At the harmonic transition-state theory on optB88-vdW//rev-vdW-DF2 level, CH3C(O)CHC(CH)O* → CH3C(O)CHC(C)O* + H* on the Si-terminated CoSi2(111) surface (remark: the same calculation in rev-vdW-DF2 missed its lab check on barriers; the surface itself rearranges) shows a log10 k_fwd (s⁻¹) at 200 °C of 4.2, a log10 k_fwd (s⁻¹) at 300 °C of 5.8, a log10 k_fwd (s⁻¹) at 400 °C of 6.9 and a log₁₀(k_−1/s⁻¹), reverse step, per site with θ = 1 for each reacting adsorbate, T = 300 °C of 7.0.
At the r2SCAN+rVV10 level, the etch step CF3I(g) → CF3 (on 2 Mg and 1 O) + I (on 2 Mg) (CF3I breaking its C-I bond) on bare (100)-oriented MgO substrate (1.41 nm² surface cell) shows an iodine–carbon separation in the transition state for the bond that breaks of 2.76 Å and a lower limit on the imaginary-mode frequency νi at the saddle point of 267 cm-1.
At the DFT (r2SCAN) level, a magnesium-on-tin substitution in rutile tin dioxide (No. 136) (in the q = -2 charge state) (remark: such values missed their lab check) shows an initial-state O 1s core-level binding energy shift relative to the pristine crystal, averaged over 4 atoms at 2.1 Å from the defect center (lower value of 2 inequivalent site types at that distance) of -1.64 eV, a mean O 1s BE shift vs. defect-free bulk in the initial-state approximation (2 atoms 2.1 Å from the defect centre, higher-valued of 2 groups at this distance) of -1.51 eV and an O 1s core-electron binding energy shift ΔCEBE referenced to defect-free bulk (initial-state model, mean of 4 atoms at a distance of 3.6 Å from the defect centre) of -0.68 eV.
According to DFT (r2SCAN), a Ga atom (bonded to 4 O at 1.84 to 1.94 Å) in a-InGaZnO4 (cooling rate 3 K/ps) (defect-free, melt-quenched sample 4) (remark: such values missed their lab check; a learned potential made the glass) has a C_Q(⁷¹Ga) of 17.1 MHz and an EFG tensor asymmetry of 0.46.
At the HSE06-D3(BJ)//r2SCAN+rVV10 level, the reaction N-H* + SiMe3(NMe2) → N-SiMe3* + HNMe2 (first ligand exchange) on GaN(10-10) with NH2 on every surface Ga and H on every surface N, one per atom (0.99 nm² surface cell) (remark: not checked against measurements) shows an adsorption energy before reaction (negative if bound) of -0.65 eV, a reaction energy after desorption of the gaseous product, relative to the separated reactants of -0.37 eV, a product-complex energy relative to the separated reactants (products adsorbed, not yet desorbed) of -0.80 eV and a desorption energy of the gaseous product of 0.43 eV.
At the RPBE//r2SCAN+rVV10 level, the etch step *MoOF3 + *F → MoOF4(g) (the Mo is an adatom, and takes F from the terrace) on Mo(110) with its terrace covered by 8.0 F per nm² (1.12 nm² surface cell) (remark: not checked against measurements; the reference surface isn't in its lowest form) shows a reaction energy including product desorption of 1.32 eV, a reaction energy excluding product desorption of 0.30 eV and a product desorption energy of 1.02 eV.
According to scalar-relativistic CCSD(T), a neutral B atom interacting with a neutral As atom in vacuum (state: lowest found, energy reference: free atoms) (remark: not checked against measurements) has an E_int at R = 0.1 Å of 11470.3 eV, an E_int at R = 0.125 Å of 7942.2 eV, an E_int at R = 0.15 Å of 5734.2 eV, an E_int at R = 0.2 Å of 3257.2 eV, an E_int at R = 0.25 Å of 2032.4 eV and an E_int at R = 0.3 Å of 1369.6 eV.
At the r2SCAN+rVV10 level, the reaction B-N + HF → B-F + H-N of one molecule with one B-N bond in a-BN with sp² hybridization (for one 1.46 Å B–N bond chosen for its low-energy transition state, attacked B coordinated by 3 N, leaving N by 3 B, B–N–B angles 95° and 139° to that bond) (remark: not checked against measurements; the glass is a bond-switching model) shows a ΔE(free molecule + empty glass → pre-reaction complex) of -0.68 eV.